We ran r2SCAN on Y6Sc4InGaN12 (#12) and found that its harmonic mean of the directional hole effective masses is 0.461 m₀.

We ran SevenNet-0 (machine-learned potential) on A15 Nb3Ga (Pm-3n) and found that its formation energy is -0.2 eV/atom.

We ran HSE06 on In3AlAs2PSb (Amm2) (remark: doubtful: it includes the strain energy of another functional's geometry) and found that its mixing enthalpy with respect to Amm2 In3AlP3Sb and Amm2 In3AlAs3Sb is 1.667 meV per atom.

We ran PBEsol on Zr2CO (#123) and found that its mean atomic volume is 12 Å3/atom.

We ran rev-vdW-DF2 on a 2D sheet of ordered Hf0.75Ti0.25S2 (#10) (2-layer slab) and found that its ionization potential (IP) is 6.3 eV.

We ran PBEsol on Si substituting for Ge (next to 3 Ge and 1 Sn) in SnGe2C (R3m) (1 in 14) and found that its density of states within about 0.4 eV of the Fermi energy is 0.080 states/eV per atom.

When a Ni(P) center in NaCl-type SnP (1 of 16 replaced) is calculated with MACE-MPA-0 (machine-learned potential), the substitution energy is 0.1 eV.

When TaWN2 (#25) (+1% in-plane biaxial strain, (010)-oriented (hexagonal parent {11-20})) is calculated with RPBE, the density of states within about 0.4 eV of the Fermi energy is 0.410 states/eV per atom.

When a neutral Hf vacancy (site 2 of 2) in Hf2GeSiO8 (I-4) (24-atom cell) is calculated with PBEsol, the avg. 1NN radial relaxation around the defect (+ outward, − inward) is 0.197 angstrom and the maximum host-atom displacement is 0.462 angstrom.

When Ta2Se3S2 (#12) is calculated with MACE-MPA-0 (machine-learned potential) (remark: doubtful: it includes the strain energy of another functional's geometry), the mixing enthalpy with respect to C2/m Ta2S5 and C2/m Ta2Se5 is 2.501 meV per atom.

We ran MACE-MPA-0 (machine-learned potential) on a B(C) center in 3C-SiC (#216) (1 of 27 replaced) and found that its substitution energy is 1.7 eV.

We ran LDA on the (100) AgCuNiSn surface (#31) (thickness t = 8.9 Å) and found that its electron work function is 4.8 eV.

When C substituting for Ge in Si3Ge (Imm2) (1 in 8) is calculated with rSCAN (remark: doubtful: it includes the strain energy of another functional's geometry), the substitution energy is 1.8 eV.

We ran LDA on Sc3AlIn2N6 (#12) and found that its ρ_calc is 6.001 g/cc, its average distance from each atom to its closest neighbor is 2.163 angstrom, its lattice parameter a is 13.77 angstrom, its lattice parameter b is 3.161 angstrom, its unit cell dimension c is 6.219 angstrom and its β (conventional cell) is 103.5 deg.

In the lab, CuO (tenorite, C2/c) shows a work function of 5.3 eV. When the (101) surface of CuO (P42/mmc) (10.1 Å film) is calculated with PBEsol, the electron work function is 5.5 eV.

When bulk BP (F-43m) is measured, the band gap is 2.0 eV (298 K). We ran PBEsol on the (10-10) wurtzite BP surface (thickness t = 13.8 Å) and found that its calculated energy gap is 0.4 eV.